At the HSE06 level, tellurium on the oxygen site in monoclinic hafnium oxide (on the O site with 3 Hf neighbours at a mean 2.08 Å, net spin 1 μB at charge +1 and 0 μB at charge 0) (remark: it has rearranged away from the named sites; one charge is never the lowest (negative U); such values missed their lab check) shows a 0 K emission peak width (FWHM) for capture of a CBM electron by the +1 charge state of 0.50 eV.